Crystal	Space group	Method	Remark	Result	measured
AlIr2CeSi	P4/nmm	DFT-PBE	-	maximum magnetic moment on an individual atom 0.53 Bohr magnetons; magnetic polarization J 0.09 T; absolute value of the spin polarization at EF 27 %; E(lowest non-FM order) − E(FM) 2 meV per magnetic atom	-
V7Ir9	I4/mmm	DFT-PBE	-	maximum magnetic moment on an individual atom 0.65 Bohr magnetons; magnetic polarization J 0.09 T; absolute value of the spin polarization at EF 4 %; E(lowest non-FM order) − E(FM) 5 meV per magnetic atom	-
magnesium chromite (MgCr2O4)	Fd-3m	r²SCAN+rVV10	-	maximum magnetic moment on an individual atom 2.40 Bohr magnetons; magnetic polarization J 0.00 T; E(lowest non-FM order) − E(FM) -41 meV per magnetic atom	ordered moment 2.63 μB (for Cr, 4.2 K)
MnCs2S2	Ibam	DFT-PBE	-	maximum magnetic moment on an individual atom 3.83 Bohr magnetons; magnetic polarization J 0.00 T; E(lowest non-FM order) − E(FM) -243 meV per magnetic atom	-
FeTiSi	P-62m	DFT-r2SCAN	-	maximum magnetic moment on an individual atom 2.00 Bohr magnetons; magnetic polarization J 0.00 T; absolute value of the spin polarization at EF 0.0 %; E(lowest non-FM order) − E(FM) -117 meV per magnetic atom	-
Nb3CeO9	C2/m	DFT-r2SCAN	the magnetic order is undecided	maximum magnetic moment on an individual atom 0.87 Bohr magnetons; magnetic polarization J 0.00 T; E(lowest non-FM order) − E(FM) -3 meV per magnetic atom	-
V2As	Pmmn	DFT-r2SCAN	-	maximum magnetic moment on an individual atom 1.64 Bohr magnetons; magnetic polarization J 0.00 T; absolute value of the spin polarization at EF 0.0 %; E(lowest non-FM order) − E(FM) -37 meV per magnetic atom	-
FeW2B2	P4/mbm	DFT-PBEsol	the magnetic order is undecided	maximum magnetic moment on an individual atom 1.47 Bohr magnetons; magnetic polarization J 0.37 T; absolute value of the spin polarization at EF 44 %; E(lowest non-FM order) − E(FM) 3 meV per magnetic atom	-